Computed values

* sodium bismuth oxide Na3Bi2O6 (C2, no. 5): a learned potential, on a structure that the potential relaxed and DFT didn't volume of the MLFF-optimized structure without DFT optimization 14.56 Å³ per atom, MLIP formation energy (MLIP-relaxed structure, no DFT relaxation) -1.345 eV per atom, ML-potential decomposition energy (negative if stable, structure relaxed by the potential and not by DFT) 53 meV per atom
* Au9Ti24N16 (C2/m): a learned potential, on a structure that the potential relaxed and DFT didn't volume of the MLFF-optimized structure without DFT optimization 12.07 Å³ per atom, MLIP formation energy (MLIP-relaxed structure, no DFT relaxation) -1.316 eV per atom, ML-potential decomposition energy (negative if stable, structure relaxed by the potential and not by DFT) 42 meV per atom
* platinum tungsten nitride PtW2N3 (P-6m2, no. 187): a learned potential, on a structure that the potential relaxed and DFT didn't volume of the MLFF-optimized structure without DFT optimization 10.88 Å³ per atom, MLIP formation energy (MLIP-relaxed structure, no DFT relaxation) -0.304 eV per atom, ML-potential decomposition energy (negative if stable, structure relaxed by the potential and not by DFT) 29 meV per atom
* Ge2N3Sc5 (P4/mmm, no. 123): a learned potential, on a structure that the potential relaxed and DFT didn't volume of the MLFF-optimized structure without DFT optimization 14.91 Å³ per atom, MLIP formation energy (MLIP-relaxed structure, no DFT relaxation) -1.333 eV per atom, ML-potential decomposition energy (negative if stable, structure relaxed by the potential and not by DFT) 281 meV per atom
* Sc3Ge3Te (Pmmn): a learned potential, on a structure that the potential relaxed and DFT didn't volume of the MLFF-optimized structure without DFT optimization 20.08 Å³ per atom, MLIP formation energy (MLIP-relaxed structure, no DFT relaxation) -0.847 eV per atom, ML-potential decomposition energy (negative if stable, structure relaxed by the potential and not by DFT) 55 meV per atom
* B3C3Na2 (P63/mcm, no. 193): a learned potential, on a structure that the potential relaxed and DFT didn't volume of the MLFF-optimized structure without DFT optimization 10.45 Å³ per atom, MLIP formation energy (MLIP-relaxed structure, no DFT relaxation) -0.022 eV per atom, ML-potential decomposition energy (negative if stable, structure relaxed by the potential and not by DFT) 122 meV per atom
* ClMoS7Se8Si7 (P1, no. 1): a learned potential, on a structure that the potential relaxed and DFT didn't volume of the MLFF-optimized structure without DFT optimization 24.55 Å³ per atom, MLIP formation energy (MLIP-relaxed structure, no DFT relaxation) -0.575 eV per atom, ML-potential decomposition energy (negative if stable, structure relaxed by the potential and not by DFT) 141 meV per atom
* BaCu2O4 (P4/mnc): a learned potential, on a structure that the potential relaxed and DFT didn't volume of the MLFF-optimized structure without DFT optimization 15.54 Å³ per atom, MLIP formation energy (MLIP-relaxed structure, no DFT relaxation) -1.368 eV per atom, ML-potential decomposition energy (negative if stable, structure relaxed by the potential and not by DFT) 61 meV per atom